Simulation summary

Ga1 N1; DFT (PBE); frequency of the lowest Γ-point optical mode (negative values denote imaginary frequencies): 136.2 1/cm; average electronic part of the relative permittivity: 6.016; static refractive index n(0) averaged over directions: 2.453; vs experiment: electronic permittivity 5.35 (wurtzite, high-frequency), refractive index 2.5 (wurtzite, 298 K, near band gap energy)
rutile GeO2 in P42/mnm, +2.25% biaxial strain in the (001) plane; DFT (PBE); frequency of the lowest Γ-point optical mode (negative values denote imaginary frequencies): 160.1 1/cm
ordered NaI0.75Cl0.25 in Pm-3m, no. 221; DFT (PBE); frequency of the lowest Γ-point optical mode (negative values denote imaginary frequencies): -75.23 1/cm
MoSi2-type OsAl2, +1.6% biaxial strain in (001), no Poisson relaxation; DFT (PBE); frequency of the lowest Γ-point optical mode (negative values denote imaginary frequencies): 223.5 1/cm
ordered AlP0.5Sb0.5 in R3m, no. 160, in the Al2PAs lattice; PET-OMat-S (machine-learned potential); frequency of the lowest Γ-point optical mode (negative values denote imaginary frequencies): 39.91 1/cm
tetragonal WSi2 in I4/mmm, no. 139, under biaxial strain of -0.5% in the (100) plane; revPBE; frequency of the lowest Γ-point optical mode (negative values denote imaginary frequencies): 255.8 1/cm
cubic perovskite CsMgF3, in the RbMgF3 lattice; DFT (PBE); frequency of the lowest Γ-point optical mode (negative values denote imaginary frequencies): 167.5 1/cm; average electronic part of the relative permittivity: 2.492; static refractive index n(0) averaged over directions: 1.579; optical birefringence (extraordinary minus ordinary): 0.000
ordered Sc0.75Al0.25N in Pm-3m, no. 221; DFT (r2SCAN); frequency of the lowest Γ-point optical mode (negative values denote imaginary frequencies): -113.9 1/cm
Lu1 Mg3 in Pm-3m, no. 221; SevenNet-0 (machine-learned potential); frequency of the lowest Γ-point optical mode (negative values denote imaginary frequencies): 104.9 1/cm
YAlN2 in R-3m, on the lattice of ScAlN2; DFT (PBE); frequency of the lowest Γ-point optical mode (negative values denote imaginary frequencies): 218.8 1/cm
As3 Ga1 In1 Y1 in C2/m, no. 12; PET-OMat-S (machine-learned potential); frequency of the lowest Γ-point optical mode (negative values denote imaginary frequencies): -95.00 1/cm
Al1 Ni1 in R-3m, no. 166, under biaxial strain of +1.6% in the (0001) plane; DFT-LDA; frequency of the lowest Γ-point optical mode (negative values denote imaginary frequencies): 204.3 1/cm